Calculated properties

a-SiO2 (4.1 OH/nm²), band of the Hf-Cl stretch of Cl bonded to Hf (one mode per cell) at the reacting site before the step (O)2HfCl2* + H2O → (O)2HfCl(OH)* + HCl (earlier: HfCl4 binds at O-H and loses Cl as HCl, then the grafted group loses Cl as HCl to another O-H), simulation cell of 1.5 nm² | HSE06-D3(BJ) (remark: such values missed their lab check in r2SCAN+rVV10; one small patch, and a learned potential made the glass; less sure, as it couples to atoms that were held) | harmonic wavenumber 397 cm^-1
hydroxylated (001) face of anatase-phase TiO2 bearing 4.7 terminal OH groups per square nanometer, surface Ti atom (bonded to 6 O; 1.6 Å below the adsorbate-free surface's top heavy atom) beside intact adsorbed HfCl4, 0.78 nm⁻² coverage | HSE06 ΔSCF on r2SCAN+rVV10 geometries (remark: its lab check passed, but had no case like this; the real surface's full reconstruction is left out; its calibration, in a metal, may not carry over; less sure, as electrons probably drifted into a level that the hole pulls down; less sure for a transition metal in a compound) | Ti 2p3/2 binding energy (referenced to the vacuum level of the adsorbate-free surface, calibrated to one measured line) 464.07 eV